Calculated properties

NiBi2O6 (P-31m, #162) was studied in r2SCAN+U, where its net spin moment equals 0.00 μB/atom. Within r2SCAN+U, Mo11Ta12PdO48 (Fmmm, #69) is found to have a net spin moment of 0.00 μB/atom. Within DFT (LDA), CrSi2 (I4/mmm) is found to have a net spin moment of 0.00 μB/atom. BiNb6Te (P4/nmm, #129) was studied in DFT-r2SCAN, where its net spin moment equals 0.00 μB/atom.